Computed values

formula & symmetry & system & theory & remark & result \\
\hline
polar orthorhombic (Pca21) Hf0.5Zr0.5O2 with Y on 6.25% of the cation sites and compensating vacancies on 1.56% of the O sites & - & (111) film at -1% biaxial strain, one quasi-random Hf15Zr15Y2O63 cell, uniform polarization reversal through the tetragonal structure & r2SCAN+rVV10 & - & cell volume per cation at the saddle point 33.65 Å^3; calculated band gap (at the transition state) 4.22 eV \\
InGaZnO4 quenched into the amorphous state at 270 K ps⁻¹ & - & O atom (neighbours Ga at 1.80 Å (which has 4 O), Ga at 1.86 Å (4 O), In at 2.38 Å (6 O)), defect-free, quenched sample 1, 1 eV broadening, energy scale calibrated to ZnO's measured peak & LAK with a full core hole on r2SCAN geometries & not checked against measurements; a learned potential made the glass & O K-edge XAS peak cross-section (1st of 3 peaks) 1.51 Mb; X-ray absorption cross-section σ at the 2nd of 3 O K-edge peaks 0.62 Mb; maximum cross-section of the 3rd of 3 peaks in the O K-edge absorption spectrum 0.40 Mb \\
*CH3CH2C(O)CHCCHCH + *O → *CH3CH2C(O)CHCCHC + *OH on Ir(211) & - & - & optB88-vdW//rev-vdW-DF2 & the same calculation in rev-vdW-DF2 missed its lab check & activation barrier with respect to the separately adsorbed reactants 1.82 eV \\
ordered Hf0.5Zr0.5O2 & Cmmm, #65 & substitutional Fe impurity at the Hf site & DD-RSH-CAM & this method missed its lab check on levels & emission FWHM at room temperature for hole capture in charge state -2 0.75 eV \\
Al(CH3CH(CH2)CH3)2I* decomposition to Al(CH3CH(CH2)CH3)I* and CH3CH(CH2)CH3* on the Al-terminated (110) surface of Al3Ti & - & - & r2SCAN+rVV10//rev-vdW-DF2 & the same calculation in rev-vdW-DF2 missed its lab check; no saddle, as the path falls straight to the products; the top lies below the separated reactants or products & ΔE_max of the proposed path vs. adsorbed reactant -0.05 eV; top of the proposed energy profile, with the gas-phase reactant as the zero of energy -1.63 eV \\
Cu3SbS4 & Pmn21, #31 & r2SCAN structure, axes c < b < a & DFT-r2SCAN & its Fermi surface is small, so slight doping could change this greatly; it has a gap, or nearly one, in some functional, so may be no metal & product of bulk resistivity and electron mean free path for current along a, with constant mean free path 1080 ×10⁻¹⁶ Ω m²; (ρ₀λ)_b, constant mean free path 1610 ×10⁻¹⁶ Ω m²; product of bulk resistivity and electron mean free path for current along c, with constant mean free path 1990 ×10⁻¹⁶ Ω m²; ρλ (constant λ, from direction-averaged σ) 1470 ×10⁻¹⁶ Ω m² \\
the gas-phase reaction ZrF3(OH) → ZrF3 + OH & - & - & a collision-limit estimate on PBE0-D3(BJ) & not checked against measurements & common logarithm of an upper bound on the high-pressure-limit rate constant in s⁻¹ at 200 °C -40.5; common logarithm of an upper bound on the high-pressure-limit rate constant in s⁻¹ at 300 °C -30.5; common logarithm of an upper bound on the high-pressure-limit rate constant in s⁻¹ at 400 °C -23.4 \\
breaking of the silicon-silicon bond in SiH(OH)2-SiH3 (a molecular model of silicon) by the HF2⁻ ion in water & - & 3 further explicit waters, etchant at 1 mol/L, associative path & PBE0-D3(BJ)/SMD//B3LYP-D4 & this method missed its lab check & ΔG(separated reactants → reactant complex) at 25 °C 6.7 kJ mol⁻¹; ΔG‡(TS1) vs. separated reactants (Si–F formation, 25 °C) 51.2 kJ mol⁻¹; free energy of intermediate 1 (adduct) at 25 °C with respect to the separated reactants 32.0 kJ mol⁻¹; G(TS2) − G(separated reactants) for the Si–Si bond-breaking step at 25 °C 57.7 kJ mol⁻¹; second-intermediate free energy referenced to the free reactants (bond broken, entering group bonded to the centre, 25 °C) 29.8 kJ mol⁻¹; G_rel of the 3rd TS (H transfer, T = 25 °C, zero at separated reactants) 34.2 kJ mol⁻¹ \\
Ni(PF3)4 on the mixed aluminum/nickel-terminated NiAl (110) surface & - & - & r2SCAN+rVV10//rev-vdW-DF2 & the same calculation in rev-vdW-DF2 missed its lab check & adsorption energy, with more negative values meaning stronger binding -0.52 eV; ΔEf [Ni(s), HF(g), PH3(g), H2(g) reference] -8.75 eV \\
H2* -> 2 H* on Si-terminated CoSi2(111) & - & - & rev-vdW-DF2 & this method missed its lab check; the saddle is mainly another motion than the bond's breaking & energy barrier for the surface reaction from the adsorbed initial state 0.56 eV; transition-state energy referenced to the vapor-phase reactant 0.51 eV \\
alpha-quartz SiO2 & - & complex formed by a substitutional N impurity at the O site and a substitutional Ga impurity at the Si site, charge -1, spin 1/2, about C1 symmetry, nucleus: O with 1 Si at 1.58 Å and 1 Ga at 1.81 Å, 2.98 Å from the atom with the most spin & DFT-HSE06 & - & isotropic hyperfine parameter a for ¹⁷O -0.59 MHz; oxygen-17 anisotropic hyperfine constant b, defined by A∥ = a + 2b -1.35 MHz; nuclear quadrupole coupling constant of ¹⁷O -4.41 MHz; quadrupole asymmetry parameter 0.48; atomic spin population (Voronoi partitioning) 0.005 electrons; site-projected net spin of p character (PAW sphere) 0.005 electrons \\
corundum (Al2O3) & - & substitutional As impurity at the O site, charge -1, atom: As with 4 Al at 2.13 to 2.21 Å, part of the defect & r2SCAN ΔSCF & such values missed their lab check & As 3d binding energy minus that of arsenic substituting for aluminum in charge state +2 -9.04 eV; initial-state component of the As 3d XPS chemical shift, referenced to arsenic substituting for aluminum in the +2 charge state -9.44 eV; final-state contribution to the As 3d core-level shift relative to As on the Al site in charge state +2 0.40 eV \\